Compound; Symmetry; System; Method; Remark; Defect formation enthalpy ΔHf [eV]
Hg2SSe; P3m1; neutral O in an interstitial position (O_i), -0.75% biaxial (0001) strain, 36-atom supercell, elemental reference states; DFT (LDA); doubtful: it includes the strain energy of another functional's geometry; -0.76
RbAu4In6; P-6m2; neutral In vacancy (11-fold site), 33-atom cell, from the pure elements; DFT-PBEsol; -; 1.17
PbSiGe2; R3m; neutral missing Ge atom (VGe) (next to 3 Pb and 1 Si), 28-atom supercell, elemental reference states; DFT (LDA); doubtful: it includes the strain energy of another functional's geometry; 0.13
HfTiSi2; Pmn21; neutral Hf vacancy, 32-atom cell, from the pure elements; PET-OMAD-S (machine-learned potential); -; 3.50
InAlSb2; P3m1; neutral missing Al atom (VAl), 36-atom supercell, elemental reference states; DFT (r2SCAN); doubtful: it includes the strain energy of another functional's geometry; 2.64
SnGe2Si5; R3m; neutral Ge-on-Sn antisite (GeSn), 32-atom supercell, elemental reference states; MACE-MPA-0 (machine-learned potential); -; -0.48
YScSi2O7; C2; neutral O interstitial, 33-atom cell, from the pure elements; DFT-PBEsol; -; 1.59
In3GaAl2P6; P3m1; neutral missing In atom (VIn) (site 1 of 3), 36-atom supercell, elemental reference states; MACE-MPA-0 (machine-learned potential); -; 2.79
Fe9CoPt2; P2/m; neutral Pt-on-Fe antisite (PtFe) (site 3 of 6), 24-atom supercell, elemental reference states; DFT-PBEsol; -; -0.02
AlGa3AsP3; R3m; neutral Ga-on-P antisite (GaP), 32-atom supercell, elemental reference states; DFT (r2SCAN); doubtful: it includes the strain energy of another functional's geometry; 3.11
perovskite-type RbNbO3; Amm2; neutral Nb vacancy, 30-atom cell, from the pure elements; DFT-PBEsol; -; 12.68
zinc-blende beryllium selenide; F-43m; neutral native Se interstitial (Se_i), Be-rich environment, 54 atoms per supercell; PET-OMat-S+D3(BJ) (machine-learned potential); -; 6.15
Cd2AsBr; P3m1; neutral As-on-Cd antisite (AsCd) (4-fold site), 36-atom supercell, elemental reference states; SevenNet-l3i5 (machine-learned potential); -; 0.37
fluorite-type niobium dihydride; Fm-3m; neutral missing Nb atom (VNb), Nb-rich environment, 24 atoms per supercell; DFT-PBE; -; 1.69
Ge5C; P-62m; neutral missing C atom (VC), C-rich environment, 36 atoms per supercell; DFT-PBE; -; 0.38
Ti; Fm-3m; neutral Ti interstitial, 36-atom cell, from the pure elements; DFT-PBEsol; -; 2.65
Sr2HfTiO6; I4/m; neutral missing Hf atom (VHf), 40-atom supercell, elemental reference states; MACE-MPA-0 (machine-learned potential); -; 15.66
InGaPSb; P2221; neutral In-on-Sb antisite (InSb), 32-atom supercell, elemental reference states; DFT (r2SCAN); doubtful; 1.41
CdHgSe2; P-4m2; neutral Hg-on-Cd antisite, 32-atom cell, from the pure elements; vdW-DF-C09; doubtful: it includes the strain energy of another functional's geometry; 0.61
HfZr2CN2; P3m1; neutral Hf vacancy, 24-atom cell, from the pure elements; DFT-PBE; -; 5.13
sinoite (disilicon dinitride oxide); -; neutral missing Si atom (VSi), 30-atom supercell, elemental reference states; SevenNet-0+D3(BJ) (machine-learned potential); -; 12.84
ZnIn2GeO6; R-3; neutral In-on-Ge antisite (InGe), 40-atom supercell, elemental reference states; DFT-PBE; -; 2.59
Ti6AlSiC4; P-6m2; neutral H in an interstitial position (H_i), 48-atom supercell, elemental reference states; DFT (LDA); doubtful: it includes the strain energy of another functional's geometry; -0.67
hafnium dioxide; P42/nmc; neutral missing O atom (VO), Hf-rich environment, 24 atoms per supercell; PW91; doubtful: it includes the strain energy of another functional's geometry; 0.80
silicon(IV) oxide; P6322; neutral native O interstitial (O_i), O-rich environment, 36 atoms per supercell; r2SCAN+D3(BJ); doubtful: it includes the strain energy of another functional's geometry; 3.01
Bi3Sb3Se4S2; P3m1; neutral Sb-on-Se antisite (SbSe) (site 2 of 4), 36-atom supercell, elemental reference states; r2SCAN+D3(BJ); -; 1.18
TaTi3Si4; Pmmm; neutral Ti-on-Si antisite (TiSi) (site 1 of 2), 32-atom supercell, elemental reference states; DFT-PBEsol; -; 0.61
chalcopyrite magnesium silicon arsenide; -; neutral missing As atom (VAs), 32-atom supercell, elemental reference states; DFT (r2SCAN); -; 3.15
MoAl5; P6322; neutral Al-on-Mo antisite (AlMo), Mo-rich environment, 48 atoms per supercell; DFT-PBEsol; doubtful; 2.75
thiospinel iron thiochromite; -; neutral missing Fe atom (VFe), 28-atom supercell, elemental reference states; DFT-PBE; -; 0.66
HfSnS4; P-3m1; neutral S-on-Sn antisite (SSn), 24-atom supercell, elemental reference states; PBE+D3(BJ); -; 2.79
hcp iridium; -; neutral native Ir interstitial (Ir_i), 36-atom supercell, elemental reference states; DFT-PBEsol; -; 10.17